{"compound": "intermetallic Ac4RhIr2", "space_group": "C2/m, #12", "system": "193Ir Mössbauer spectroscopy", "method": "r²SCAN", "δIS (Ir, rel. to Ir metal) [mm/s]": 2.82}
{"compound": "bismuth nickel iridium oxide BiNiIrO6", "space_group": "P42nm, #102", "system": "193Ir Mössbauer spectroscopy", "method": "r²SCAN", "δIS (Ir, rel. to Ir metal) [mm/s]": 0.11}
{"compound": "intermetallic IrCuIn4", "space_group": "I4/mcm, #140", "system": "193Ir Mössbauer spectroscopy", "method": "r²SCAN", "δIS (Ir, rel. to Ir metal) [mm/s]": -0.72}
{"compound": "cesium potassium iridium chloride Cs2KIrCl6", "space_group": "Fm-3m, #225", "system": "193Ir Mössbauer spectroscopy", "method": "r²SCAN+rVV10", "δIS (Ir, rel. to Ir metal) [mm/s]": -2.03, "Ir quadrupole splitting [mm/s]": 0.00}
{"compound": "ytterbium iridium fluoride YbIrF7", "space_group": "P21, #4", "system": "193Ir Mössbauer spectroscopy", "method": "r²SCAN", "δIS (Ir, rel. to Ir metal) [mm/s]": -1.75}
{"compound": "actinium nickel iridium oxide AcNiIrO6", "space_group": "P312, #149", "system": "193Ir Mössbauer spectroscopy", "method": "r²SCAN", "δIS (Ir, rel. to Ir metal) [mm/s]": 0.85}
{"compound": "intermetallic Sr2Rh2Ir", "space_group": "Immm, #71", "system": "193Ir Mössbauer spectroscopy", "method": "r²SCAN", "δIS (Ir, rel. to Ir metal) [mm/s]": 1.51}
{"compound": "intermetallic La4Ni3Ir", "space_group": "Pmm2, #25", "system": "193Ir Mössbauer spectroscopy", "method": "r²SCAN", "δIS (Ir, rel. to Ir metal) [mm/s]": 2.57}
{"compound": "intermetallic Ti2TaIr", "space_group": "P42/mmc, #131", "system": "193Ir Mössbauer spectroscopy", "method": "r²SCAN", "δIS (Ir, rel. to Ir metal) [mm/s]": 1.80}
{"compound": "intermetallic CaZrTaIr2", "space_group": "I-4m2, #119", "system": "193Ir Mössbauer spectroscopy", "method": "r²SCAN", "δIS (Ir, rel. to Ir metal) [mm/s]": 2.81}
{"compound": "intermetallic IrZn4", "space_group": "I4/m, #87", "system": "193Ir Mössbauer spectroscopy", "method": "r²SCAN", "δIS (Ir, rel. to Ir metal) [mm/s]": -0.64}
{"compound": "intermetallic VWIrPt", "space_group": "Pmmm, #47", "system": "193Ir Mössbauer spectroscopy", "method": "r²SCAN", "δIS (Ir, rel. to Ir metal) [mm/s]": 0.88}
{"compound": "Sr2IrPd3Sb4", "space_group": "P-4m2", "system": "193Ir Mössbauer spectrum", "method": "r²SCAN", "δIS (Ir, rel. to Ir metal) [mm/s]": -0.74}
{"compound": "intermetallic Nb2MoIr", "space_group": "P4/mmm, #123", "system": "193Ir Mössbauer spectroscopy", "method": "r²SCAN", "δIS (Ir, rel. to Ir metal) [mm/s]": 1.45}
{"compound": "intermetallic ZrIrAl5", "space_group": "P4/mmm, #123", "system": "193Ir Mössbauer spectroscopy", "method": "r²SCAN", "δIS (Ir, rel. to Ir metal) [mm/s]": 0.65}
{"compound": "IrAuSb4", "space_group": "P21/c", "system": "193Ir Mössbauer spectrum", "method": "r²SCAN", "δIS (Ir, rel. to Ir metal) [mm/s]": -0.37}
{"compound": "palladium indium iridium oxide PdInIrO6", "space_group": "P-31c, #163", "system": "193Ir Mössbauer spectroscopy", "method": "r²SCAN", "δIS (Ir, rel. to Ir metal) [mm/s]": 0.01}
{"compound": "CmIrO4", "space_group": "P21/c, #14", "system": "193Ir Mössbauer spectroscopy", "method": "r²SCAN", "δIS (Ir, rel. to Ir metal) [mm/s]": -0.45}
{"compound": "iridium vanadium oxide IrVO5", "space_group": "C2/c, #15", "system": "193Ir Mössbauer spectroscopy", "method": "r²SCAN", "δIS (Ir, rel. to Ir metal) [mm/s]": -0.05}
{"compound": "Ca2Ir3Zn", "space_group": "R-3m", "system": "193Ir Mössbauer spectrum", "method": "r²SCAN", "δIS (Ir, rel. to Ir metal) [mm/s]": 0.98}
{"compound": "intermetallic Mg8Ir", "space_group": "I4/mmm, #139", "system": "193Ir Mössbauer spectroscopy", "method": "r²SCAN", "δIS (Ir, rel. to Ir metal) [mm/s]": 0.18}
{"compound": "cerium iridium hydride CeIrH3", "space_group": "Cmcm, #63", "system": "193Ir Mössbauer spectroscopy", "method": "r²SCAN", "δIS (Ir, rel. to Ir metal) [mm/s]": 0.48}
{"compound": "ErIr3B2", "space_group": "P6/mmm", "system": "193Ir Mössbauer spectrum", "method": "r²SCAN", "δIS (Ir, rel. to Ir metal) [mm/s]": 0.03}
{"compound": "actinium iridium beryllium nitride AcIrBeN", "space_group": "P4/nmm, #129", "system": "193Ir Mössbauer spectroscopy", "method": "r²SCAN", "δIS (Ir, rel. to Ir metal) [mm/s]": 1.08}